beta-Si3N4, H(i)-H(i) pair, charge -1, spin 1/2, about Cs symmetry, nucleus: N with 3 Si at 1.70 to 1.74 Å, 1.74 Å from the atom with the most spin / DD-PBE0 on HSE06 geometries (remark: this charge is never the stable one) / isotropic ¹⁴N hyperfine coupling a: 64.0 MHz / axial ¹⁴N hyperfine coupling b (A∥ = a + 2b): 3.08 MHz / quadrupole coupling eQVzz/h of ¹⁴N: -1.86 MHz / net spin on the atom (in its Voronoi cell): 0.089 electrons
wurtzite GaN (P6_3mc, #186), N(i), charge +1, spin 1, about Cs symmetry, nucleus: N with 1 N at 1.26 Å and 2 Ga at 1.96 Å, part of the defect and with the most spin, mean of 2 alike / DD-PBE0 on HSE06 geometries / isotropic ¹⁴N hyperfine coupling a: 10.4 MHz / axial ¹⁴N hyperfine coupling b (A∥ = a + 2b): 12.4 MHz / quadrupole coupling eQVzz/h of ¹⁴N: 0.62 MHz / net spin on the atom (in its Voronoi cell): 0.795 electrons
Si2N2O (Cmc2_1, #36), Va(N)-Al(Si) pair, charge -1, spin 1/2, about C1 symmetry, nucleus: N with 3 Si at 1.70 to 1.74 Å, 1.74 Å from the atom with the most spin / DFT-HSE06 / isotropic ¹⁴N hyperfine coupling a: 26.5 MHz / axial ¹⁴N hyperfine coupling b (A∥ = a + 2b): 2.20 MHz / quadrupole coupling eQVzz/h of ¹⁴N: -2.16 MHz / field-gradient asymmetry η: 0.04 / net spin on the atom (in its Voronoi cell): 0.049 electrons / net s spin on the atom (in its PAW sphere): 0.009 electrons
wurtzite AlN (P63mc), Cl on N's site, charge -1, spin 1/2, about Cs symmetry, nucleus: N with 4 Al at 1.88 to 1.99 Å, 1.99 Å from the atom with the most spin, mean of 2 alike / DFT-HSE06 / isotropic ¹⁴N hyperfine coupling a: 13.4 MHz / axial ¹⁴N hyperfine coupling b (A∥ = a + 2b): 1.02 MHz / quadrupole coupling eQVzz/h of ¹⁴N: -0.33 MHz / field-gradient asymmetry η: 0.55 / net spin on the atom (in its Voronoi cell): 0.029 electrons / net s spin on the atom (in its PAW sphere): 0.004 electrons